Calculated properties

r2SCAN predicts that Zr4GaGe7 in Pmm2 (spin-orbit: if heavy) has a r2SCAN resistivity of a square wire of width 8 nm at 300 K, including any spin-orbit correction of 40.3 uOhm cm. r2SCAN predicts that In₂ScSe₄ in R3̄m has a r2SCAN resistivity of a square wire of width 8 nm at 300 K, including any spin-orbit correction of 324.6 uOhm cm, a Drude momentum relaxation time of electrons at 300 K in r2SCAN, with any spin-orbit coupling correction included of 3.3 fs, a Ziman resistivity ρ_e-ph at T = 77 K of 70.21 uOhm cm, a Drude plasma frequency from r2SCAN, SOC-corrected where applicable of 2.18 eV, a r2SCAN phonon-limited temperature coefficient of resistivity α at 300 K with any correction for spin-orbit coupling of 0.341 % per K and a resistivity anisotropy ρ_max/ρ_min (r2SCAN, with any spin-orbit correction) of 1.29. r2SCAN gives θ-CuAl2 in I4/mcm a r2SCAN resistivity of a square wire of width 8 nm at 300 K, including any spin-orbit correction of 13.6 uOhm cm, a Drude momentum relaxation time of electrons at 300 K in r2SCAN, with any spin-orbit coupling correction included of 11.5 fs, a phonon-limited resistivity at 77 K from the Ziman formula (r2SCAN, including any spin-orbit correction) of 0.68 uOhm cm, a Drude plasma frequency from r2SCAN, SOC-corrected where applicable of 8.71 eV, a r2SCAN phonon-limited temperature coefficient of resistivity α at 300 K with any correction for spin-orbit coupling of 0.382 % per K and a resistivity anisotropy ρ_max/ρ_min (r2SCAN, with any spin-orbit correction) of 1.04. r2SCAN predicts that Al₄NiZn in I4/mcm (spin-orbit: if heavy) has a r2SCAN resistivity of a square wire of width 8 nm at 300 K, including any spin-orbit correction of 26.7 uOhm cm. r2SCAN gives Li3Mg8Ag in C2/m a r2SCAN resistivity of a square wire of width 8 nm at 300 K, including any spin-orbit correction of 19.3 uOhm cm, a Drude momentum relaxation time of electrons at 300 K in r2SCAN, with any spin-orbit coupling correction included of 20.9 fs, a phonon-limited resistivity at 77 K from the Ziman formula (r2SCAN, including any spin-orbit correction) of 0.72 uOhm cm, a Drude plasma frequency from r2SCAN, SOC-corrected where applicable of 6.44 eV, a r2SCAN phonon-limited temperature coefficient of resistivity α at 300 K with any correction for spin-orbit coupling of 0.383 % per K and a resistivity anisotropy ρ_max/ρ_min of 1.12. r2SCAN gives FeB-type zirconium monosilicide a r2SCAN resistivity of a square wire of width 8 nm at 300 K, including any spin-orbit correction of 54.4 uOhm cm, a Drude scattering time τ at 300 K of 30.6 fs, a phonon-limited resistivity at 77 K from the Ziman formula (r2SCAN, including any spin-orbit correction) of 1.94 uOhm cm, a plasma energy ħω_p (r2SCAN) of 2.85 eV, a r2SCAN phonon-limited temperature coefficient of resistivity α at 300 K with any correction for spin-orbit coupling of 0.402 % per K and a resistivity anisotropy ρ_max/ρ_min (r2SCAN, with any spin-orbit correction) of 1.07. r2SCAN predicts that Ti4C3N in R-3m has a r2SCAN resistivity of a square wire of width 8 nm at 300 K, including any spin-orbit correction of 30.3 uOhm cm, a Drude momentum relaxation time of electrons at 300 K in r2SCAN, with any spin-orbit coupling correction included of 18.1 fs, a phonon-limited resistivity at 77 K from the Ziman formula (r2SCAN, including any spin-orbit correction) of 0.58 uOhm cm, a Drude plasma frequency from r2SCAN, SOC-corrected where applicable of 4.42 eV, a r2SCAN phonon-limited temperature coefficient of resistivity α at 300 K with any correction for spin-orbit coupling of 0.522 % per K and a resistivity anisotropy ρ_max/ρ_min (r2SCAN, with any spin-orbit correction) of 1.67. r2SCAN predicts that CGa₃Ti₃ in Fd3̄m has a r2SCAN resistivity of a square wire of width 8 nm at 300 K, including any spin-orbit correction of 154.5 uOhm cm, a Drude momentum relaxation time of electrons at 300 K in r2SCAN, with any spin-orbit coupling correction included of 8.9 fs, a Ziman resistivity ρ_e-ph at T = 77 K of 14.69 uOhm cm, a Drude plasma frequency from r2SCAN, SOC-corrected where applicable of 2.13 eV, a r2SCAN phonon-limited temperature coefficient of resistivity α at 300 K with any correction for spin-orbit coupling of 0.387 % per K and a resistivity anisotropy ρ_max/ρ_min (r2SCAN, with any spin-orbit correction) of 1.00. r2SCAN gives Er₅GeS₅ in C2/m a r2SCAN resistivity of a square wire of width 8 nm at 300 K, including any spin-orbit correction of 46.9 uOhm cm, a Drude momentum relaxation time of electrons at 300 K in r2SCAN, with any spin-orbit coupling correction included of 18.5 fs, a Ziman resistivity ρ_e-ph at T = 77 K of 4.07 uOhm cm, a Drude plasma frequency from r2SCAN, SOC-corrected where applicable of 3.08 eV, a r2SCAN phonon-limited temperature coefficient of resistivity α at 300 K with any correction for spin-orbit coupling of 0.371 % per K and a resistivity anisotropy ρ_max/ρ_min (r2SCAN, with any spin-orbit correction) of 1.38. r2SCAN gives barium monosilicide (BaSi) in Cmcm (spin-orbit: if heavy) a r2SCAN resistivity of a square wire of width 8 nm at 300 K, including any spin-orbit correction of 59.0 uOhm cm. r2SCAN predicts that anticotunnite dimagnesium silicide has a r2SCAN resistivity of a square wire of width 8 nm at 300 K, including any spin-orbit correction of 92.1 uOhm cm, a Drude momentum relaxation time of electrons at 300 K in r2SCAN, with any spin-orbit coupling correction included of 17.1 fs, a Ziman resistivity ρ_e-ph at T = 77 K of 8.10 uOhm cm, a Drude plasma frequency from r2SCAN, SOC-corrected where applicable of 2.19 eV, a r2SCAN phonon-limited temperature coefficient of resistivity α at 300 K with any correction for spin-orbit coupling of 0.376 % per K and a resistivity anisotropy ρ_max/ρ_min (r2SCAN, with any spin-orbit correction) of 1.71. r2SCAN predicts that Cu₄Ga₂Zn₃ in R3̄m has a r2SCAN resistivity of a square wire of width 8 nm at 300 K, including any spin-orbit correction of 17.0 uOhm cm, a Drude momentum relaxation time of electrons at 300 K in r2SCAN, with any spin-orbit coupling correction included of 10.8 fs, a phonon-limited resistivity at 77 K from the Ziman formula (r2SCAN, including any spin-orbit correction) of 1.31 uOhm cm, a Drude plasma frequency from r2SCAN, SOC-corrected where applicable of 8.04 eV, a phonon-limited temperature coefficient of resistivity α (300 K) of 0.352 % per K and a resistivity anisotropy ρ_max/ρ_min (r2SCAN, with any spin-orbit correction) of 1.25.